Computed values

HSE06 predicts that an O self-interstitial (Oᵢ) in alpha-quartz silicon(IV) oxide (space group P3₂21, No. 154) (charge +1, spin 1/2, about C1 symmetry, nucleus: Si with 4 O at 1.60 to 1.63 Å, 4.03 Å from the atom with the most spin) has a site spin magnetisation (Voronoi-cell integration) of 0.000 electrons.

HSE06 predicts that the C-Sn pair (Cᵢ–Sn_Si) in diamond cubic elemental silicon (space group Fd-3m, No. 227) (charge +1, spin 1/2, about Cs symmetry, nucleus: Si with 1 C at 1.82 Å and 3 Si at 2.34 to 2.40 Å, 1.82 Å from the atom with the most spin) (remark: sensitive to the k-mesh) has a site spin magnetisation (Voronoi-cell integration) of 0.015 electrons, a site-projected net spin of s character (PAW sphere) of -0.003 electrons, a p-orbital spin population in the atom's PAW sphere of -0.008 electrons and a d-projected spin magnetization within the atom's PAW sphere of 0.011 electrons.

r²SCAN on HSE06 geometries gives Ni at the Si position (Ni_Si) in 4H-carborundum (4H polytype, charge -2, spin 1, on the hexagonal site of Si, about C3v symmetry, nucleus: Si with 4 C at 1.83 to 1.91 Å, 3.06 Å from the atom with the most spin, mean of 6 alike) a site spin magnetisation (Voronoi-cell integration) of 0.013 electrons.

DD-PBE0 on HSE06 geometries predicts that an interstitial Au atom (Auᵢ) in monoclinic hafnium(IV) oxide (space group P2₁/c, No. 14) (charge 0, spin 1/2, about C1 symmetry, nucleus: Au with 3 O at 2.17 to 2.35 Å and 4 Hf at 2.59 to 2.81 Å, part of the defect and with the most spin) (remark: this charge is never the stable one) has a site spin magnetisation (Voronoi-cell integration) of 0.288 electrons.